Crystal; Space group; Theory; Remark; Pugh ratio (K/G); Longitudinal wave velocity [km s⁻¹]; Speed of sound (transverse waves) [km s⁻¹]; Debye velocity [km s⁻¹]; Debye temperature TD [K]; Minimum lattice thermal conductivity [W/m-K]
Sc₂In; P6₃/mmc; r2SCAN; metallic, and in good metals electrons carry most of the heat; 1.68; 5.08; 2.93; 3.25; 341; 0.75
CaLaZn₄; Immm; r2SCAN; metallic, and in good metals electrons carry most of the heat; 2.18; 3.94; 2.10; 2.35; 248; 0.57
Sc₅Ge₂Bi₂; Cmce; r2SCAN; metallic, and in good metals electrons carry most of the heat; 1.64; 4.54; 2.63; 2.92; 307; 0.68
Y₄CNSe₂; P2/m; r2SCAN; metallic, and in good metals electrons carry most of the heat; 1.48; 6.02; 3.59; 3.98; 440; 1.0
Co₂FeGe; P4/mmm; r2SCAN; metallic, and in good metals electrons carry most of the heat; 1.97; 6.16; 3.39; 3.78; 496; 1.4
MgMn₅O₈; I4̄m2; r2SCAN+U; -; 2.60; 6.90; 3.48; 3.90; 520; 1.5
Cs2NaIrH6; P-3m1; r2SCAN; -; 1.67; 2.31; 1.33; 1.48; 163; 0.38
Y₂CoF₈; C2/m; r2SCAN+U; -; 2.38; 5.59; 2.90; 3.24; 409; 1.1
LiBa₄CuO₄(CO₃)₂; I4̄2m; r2SCAN; -; 2.07; 4.89; 2.65; 2.96; 365; 0.97
Mo₂MnGaN; P4/mmm; r2SCAN; metallic, and in good metals electrons carry most of the heat; 2.12; 6.34; 3.41; 3.81; 482; 1.3
Ag₂AuZn₄; Cmmm; r2SCAN; metallic, and in good metals electrons carry most of the heat; 2.94; 3.93; 1.90; 2.14; 250; 0.66
double perovskite Sr₂NdBiO₆; -; r2SCAN; -; 2.03; 5.52; 3.01; 3.36; 400; 1.0
V₂Ru₃Ge; Cmmm; r2SCAN; metallic, and in good metals electrons carry most of the heat; 2.08; 6.50; 3.52; 3.93; 492; 1.3
La₂Ir₄GeP₃; P4̄m2; r2SCAN; metallic, and in good metals electrons carry most of the heat; 2.41; 4.94; 2.55; 2.86; 329; 0.83
Ba₂In₃Ge₂; C2/m; r2SCAN; metallic, and in good metals electrons carry most of the heat; 1.98; 3.05; 1.68; 1.87; 180; 0.37
TiCuAuAl; F-43m; r2SCAN; metallic, and in good metals electrons carry most of the heat; 4.16; 4.68; 1.99; 2.25; 272; 0.79
Y2OSe2; Ibam; r2SCAN; -; 2.29; 5.00; 2.63; 2.94; 315; 0.74
Ba2ScSbO6; Fm-3m; r2SCAN; -; 1.53; 6.70; 3.96; 4.38; 543; 1.4
Y₅Co₂Al; I4/mcm; r2SCAN; metallic, and in good metals electrons carry most of the heat; 2.40; 4.22; 2.18; 2.45; 250; 0.56
La₄FeOS₆; Cm; r2SCAN; -; 2.95; 4.50; 2.18; 2.44; 257; 0.61
Ca₂MgAu₃Al₄; P4̄m2; r2SCAN; metallic, and in good metals electrons carry most of the heat; 3.23; 4.09; 1.92; 2.16; 235; 0.59
MgCoO₃; P1̄; r2SCAN+U; -; 1.84; 8.26; 4.64; 5.16; 729; 2.2
Y₃Ni₂Ge₄; C2/m; r2SCAN; metallic, and in good metals electrons carry most of the heat; 1.74; 5.23; 2.98; 3.31; 371; 0.88
CuGa₂S₄; P4̄2m; r2SCAN; metallic, and in good metals electrons carry most of the heat; 2.19; 4.81; 2.56; 2.86; 312; 0.74